Compound & Symmetry & System & Functional & Remark & net magnetic moment μ [μ_B/atom] & expt. \\
\hline
tetragonal NiGdP₂ & P4/nmm & - & EV93 & - & 1.78 & - \\
MnBiO & R-3m & - & GAM & - & 1.43 & - \\
hexagonal HoSeH & P6̄m2 & - & LDA & not the ground state & 1.32 & - \\
Mo3InO9 & P6mm & +2.4% uniaxial strain along [0001] & PBEsol+SOC & - & 0.07 & - \\
tetragonal MnLaGe & P4/nmm & uniaxially strained by +2% along [001] & WC & - & 0.61 & - \\
orthorhombic Ni₅PdCo₃Fe₃ & Pmm2 & external pressure of 8 GPa & PBEsol & - & 1.37 & - \\
trigonal SnVTa₂Se₈ & P3m1 & uniaxially strained by -3% along [112̄0] & LDA & - & 0.08 & - \\
cubic IrCa₃O₆ & Fm3̄m & - & TPSS & - & 0.24 & - \\
monoclinic VZr₂S₄Se₂ & Cm & - & MVS & - & 0.11 & - \\
orthorhombic PtCo₃Fe₄B₄ & Amm2 & - & MS1 & - & 1.11 & - \\
hexagonal Cu₁₅Co & P6̄m2 & - & r2SCAN & doubtful & 0.14 & - \\
cubic vanadium dioxide & Fm3̄m & lattice fixed to that of WO₂ & r2SCAN+SOC & - & 0.33 & - \\
orthorhombic Co₃Ge & Cmcm & ↑↓↑↓ spin stacking of (001) planes & SOGGA11 & - & 0.00 & - \\
MnCo2Sn & Fm-3m & - & r2SCAN & - & 1.30 & saturation moment per atom 1.27 μB \\
tetragonal Cu₂RuFeO₈ & I4̄ & lattice fixed to that of FeRuAg₂O₈ & PBEsol & - & 0.10 & - \\
cubic Np₃Te₄ & I4̄3d & - & r2SCAN & - & 1.86 & - \\
orthorhombic perovskite neodymium gallate & - & +3% biaxial strain in (001), no Poisson relaxation & LAK & - & 0.60 & - \\
CuSbF6 & P3m1 & - & PBEsol & - & 0.08 & - \\
rhombohedral VSc₃O₆ & R3 & - & AM05 & - & 0.20 & - \\
cubic MgFeMnV & P4̄3m & - & LDA & doubtful & 0.74 & - \\
SnB2MoO6 & R-3 & - & PBEsol & - & 0.20 & - \\
tetragonal Ni₂Pt₅ & I4/mmm & uniaxially strained by +0.5% along [110] & HISS & doubtful: the cells may be in different spin or electronic states, so their differences needn't come from the stated change & 0.59 & - \\
tetragonal NiPt₄Fe₅ & P4/mmm & - & HSE12s & - & 1.90 & - \\
trigonal Ni₂CoFeMn₂ & P3m1 & lattice fixed to that of Mn₂FePtNi₂ & r2SCAN & - & 2.35 & - \\